Crystal & Symmetry & Theory & Shear modulus [GPa] & Young's modulus [GPa] & experiment \\
\hline
Ni$_2$TiAl & Fm$\bar{3}$m & DFT-PBE & 63 & 168 & Ni2TiAl (phase not stated): Young's modulus = 262.3 GPa (reaction phase in brazed joint, nanoindentation) \\
Sc$_3$Ni$_2$Cu$_5$Zn$_4$ & R$\bar{3}$m & DFT-r2SCAN & 39 & 106 & - \\
GdZnSn2 & P4/nmm & DFT-r2SCAN & 38.3 & 96 & - \\
EuRh$_2$Ge$_2$ & I4/mmm & DFT-r2SCAN & 66 & 164 & - \\